First-principles data

With rVV10, we obtain for trigonal ZrPtSe<sub>2</sub>Te<sub>2</sub> in P3m1, no. 156 a formation energy of -0.70 eV/atom. Calculations on cubic MgTiRhTl in F-43m, no. 216 with r²SCAN yield a computed band gap of 0.57 eV. With LDA, we obtain for rhombohedral perovskite KNbO<sub>3</sub> a computed band gap of 2.34 eV. Calculations on BaCu2SiS4 in I-42m with GGA-PBEsol yield a mean electron effective mass of 0.26 m_e. With r²SCAN, we obtain for trigonal Li<sub>3</sub>LaAs<sub>2</sub> in P-3m1, no. 164 (remark: without LO-TO splitting) a highest zone-center phonon frequency of 410 cm-1. Calculations on orthorhombic Au<sub>3</sub>Ag<sub>4</sub> in Immm, no. 71 with r²SCAN (remark: without LO-TO splitting) yield a highest zone-center phonon frequency of 151 cm-1. Calculations on AlTe in R-3m with PET-OMAD-S+D3(BJ) (machine-learned potential) yield a lowest optical phonon at the zone centre (negative if imaginary) of 34.25 cm⁻¹, a mean lattice thermal conductivity at 300 K of 5.121 W/(m K), a lattice thermal conductivity across the c axis at 300 K of 6.807 W/(m K), a lattice thermal conductivity along the c axis at 300 K of 1.748 W/(m K) and a mean lattice thermal conductivity at 300 K with a single isotope of each element of 5.271 W/(m K). Calculations on trigonal KGeO<sub>6</sub>I in P312, no. 149 with MACE-MPA-0 (machine-learned potential) yield a bulk modulus of 49 GPa. With AM05, we obtain for triclinic ordered Mg<sub>0.25</sub>Zn<sub>0.25</sub>Hg<sub>0.5</sub>O in P-1, no. 2 a computed band gap of 1.02 eV. Calculations on Sr4TeSe3 in R-3m (on the lattice of Ba4TeSe3) with HSE yield a computed band gap of 2.67 eV. Calculations on AgInCl3Br in P1 with evGW0@r2SCAN yield a computed smallest direct gap of 5.148 eV. With GGA-PBEsol, we obtain for tetragonal MgCu<sub>2</sub>Zn<sub>4</sub> in I4/mmm, no. 139 (remark: without LO-TO splitting) a highest zone-center phonon frequency of 273 cm-1. With r²SCAN, we obtain for Cu2InAlTeSe3 in P1 a lowest optical phonon at the zone centre (negative if imaginary) of 58.58 cm⁻¹. Calculations on trigonal BeZnSe<sub>2</sub> in P3m1, no. 156 (under uniaxial strain of -3% in the [0001] direction) with PET-MAD-S 1.6 (machine-learned potential) yield a mean lattice thermal conductivity at 300 K of 23.36 W/(m K), a lattice thermal conductivity across the c axis at 300 K of 25.39 W/(m K), a lattice thermal conductivity along the c axis at 300 K of 19.30 W/(m K) and a mean lattice thermal conductivity at 300 K with a single isotope of each element of 25.68 W/(m K). With HSE, we obtain for YLaNi4Ga2 in P-6m2 a formation energy of -0.56 eV/atom. Calculations on tetragonal FePt<sub>2</sub>Pd in P4/mmm, no. 123 with r2SCAN+SOC (remark: not the ground state) yield a net magnetic moment of 1.01 μB/atom.